DFT results

| Crystal | Symmetry | Method | Result |
|---|---|---|---|
| cubic LaAu3Sc4O12 | Im-3, no. 204 | r²SCAN | electron density of states mass 3.0 m_e; effective density of conduction states at 300 K 1.3e+20 per cm³; distance to the next conduction band 0.00 eV; hole mass 1.9 m_e; hole density of states mass 8.4 m_e; effective density of valence states at 300 K 6.2e+20 per cm³ |
| cubic ZrCoIrZn | F-43m, no. 216 | r²SCAN | states at the Fermi level 0.35 per eV per atom |
| trigonal RbGdMo2O8 | P-3m1, no. 164 | HSE06 | calculated band gap 5.5 eV |
| orthorhombic Sc2CoAuGa4 | Amm2, no. 38 | r²SCAN | elastic constant (C11) 152 GPa; elastic constant (C12) 112 GPa; elastic constant (C13) 69.0 GPa; elastic constant (C22) 195 GPa; elastic constant (C23) 70.8 GPa; elastic constant (C33) 204 GPa |